PBEsol+D3 run on Ga2Au2Sn (P3m1) finished: average DOS within approximately ±0.2 eV of the Fermi level = 0.426 states/eV per atom